gas-phase reaction BH2I → BHI + H; r²SCAN+rVV10//PBE0-D3(BJ) (remark: not checked against measurements); reaction enthalpy at 298 K: 411.3 kJ/mol
Ru(chd)(CO)3 adsorbed on Al-terminated RuAl(100) precovered with 4.3 C2H5 per nm², 1.61 nm² cell, chd: 1,3-cyclohexadiene; optB88-vdW//rev-vdW-DF2 (remark: the same calculation in rev-vdW-DF2 missed its lab check on clean surfaces); adsorption energy (negative if bound): -0.91 eV; change in adsorption energy from the clean surface (positive if weaker): 0.50 eV